Computed values

| compound | space group | theory | binding energy of the lowest zero-momentum exciton [eV] | energy of the lowest optically active exciton [eV] | index of refraction at 589 nm (excitons included) |
|---|---|---|---|---|---|
| CaHfF6 | Fm-3m | HSE06+BSE | 3.525 | 6.767 | 1.464 |